HSE run on LaLiSb₂O₇ (space group I4̄m2, No. 119) finished: calculated band gap E_g = 1.65 eV